{"formula": "gas-phase NbO₂F fragmenting into NbO₂ and atomic fluorine", "xc": "r2SCAN-D4//ωB97X-D3(BJ)", "remark": "not checked against measurements", "dissociation energy at 0 K [eV]": 6.08}
{"formula": "loss of CO from Fe(CO)₄(OH₂) to give Fe(CO)₃(OH₂) in the gas phase", "xc": "ωB97M-V//ωB97X-D3(BJ)", "remark": "not checked against measurements; the double hybrid and the other functionals disagree", "dissociation energy at 0 K [eV]": 0.85}
{"formula": "gas-phase dissociation Ru(EtCp)2 → Ru(EtCp) + EtCp", "xc": "r2SCAN-D4//ωB97X-D3(BJ)", "remark": "not checked against measurements", "dissociation energy at 0 K [eV]": 5.81}
{"formula": "the gas-phase dissociation InH2(NMe3) → InH(NMe3) + H", "xc": "ωB97M-V//ωB97X-D3(BJ)", "remark": "not checked against measurements", "dissociation energy at 0 K [eV]": 1.70}